Computed values

According to PBEsol, Hf2Zr4GaSb2 (space group Amm2) has a formation energy from the elements of -0.67 eV/atom.
At the r2SCAN level, InZnAsTe (space group R3m) shows a formation energy from the elements of -0.47 eV/atom.
According to HSE06, Cu4Cd2Si2Te5S3 (space group P1) has a formation energy from the elements of -0.39 eV/atom.
According to PET-OMat-S (machine-learned potential), Pd9Co3V8 (space group Cm) has a formation energy from the elements of -0.15 eV/atom.
At the r²SCAN+rVV10 level, Al3RhIr2Hf3 (space group P-62m) shows a formation energy from the elements of -0.97 eV/atom.
At the r2SCAN level, SnNbTa (space group I4mm) shows a formation energy from the elements of -0.11 eV/atom.
According to PBEsol, NbTaY2N4O2 (space group C2) has a formation energy from the elements of -2.01 eV/atom.
According to PBEsol, MoTaN (space group R3m) has a formation energy from the elements of -0.60 eV/atom.
At the HSE06 level, Sn4CuTi (space group P4/mcc) (remark: doubtful: it includes the strain energy of another functional's geometry) shows a formation energy from the elements of -0.02 eV/atom.
According to N12, PbBa2F6 (space group Immm) (remark: doubtful: it includes the strain energy of another functional's geometry) has a formation energy from the elements of -3.46 eV/atom.
At the r²SCAN-L level, NbSe2IBr (space group P-1) (remark: doubtful: it includes the strain energy of another functional's geometry) shows a formation energy from the elements of -0.84 eV/atom.
According to HSE06, Zr2Nb2C3 (space group R-3m) (remark: doubtful: it includes the strain energy of another functional's geometry) has a formation energy from the elements of -0.73 eV/atom.
According to PBEsol, ScZrSe (space group P4/nmm) has a formation energy from the elements of -1.06 eV/atom.
According to SevenNet-0 (machine-learned potential), Sr4Sb2O (space group I4mm) (remark: doubtful) has a formation energy from the elements of -1.59 eV/atom.
According to MACE-MPA-0 (machine-learned potential), Rb4KI5 (space group I4/mmm) has a formation energy from the elements of -1.63 eV/atom.
According to PET-OMat-S (machine-learned potential), Ag5SnSe6 (space group C2/m) has a formation energy from the elements of -0.13 eV/atom.
At the r2SCAN level, Cd2Hg4Se5S (space group P1) shows a formation energy from the elements of -0.40 eV/atom.
According to r2SCAN, AuTa4C3 (space group P63/mmc) has a formation energy from the elements of -0.64 eV/atom.
At the LDA level, Pt4Rh (space group R-3m) (remark: doubtful: it includes the strain energy of another functional's geometry) shows a formation energy from the elements of 0.02 eV/atom.
At the PBEsol level, Ga2Cu6TiTa3 (space group Cm) (remark: doubtful: it relaxed to a cell whose proportions differ from the given one's by over 8%) shows a formation energy from the elements of 0.01 eV/atom.
According to LDA, TaTi2Ge (space group P4/mmm) (remark: doubtful: it includes the strain energy of another functional's geometry) has a formation energy from the elements of -0.42 eV/atom.
According to HSE06, Ca2Ni4Al3Ga (space group C222) (remark: doubtful: it includes the strain energy of another functional's geometry) has a formation energy from the elements of -0.40 eV/atom.
According to r2SCAN, InPt8 (space group I4/mmm) has a formation energy from the elements of -0.19 eV/atom.
At the WC level, AuPdLaCa (space group F-43m) (remark: doubtful: it includes the strain energy of another functional's geometry) shows a formation energy from the elements of -0.75 eV/atom.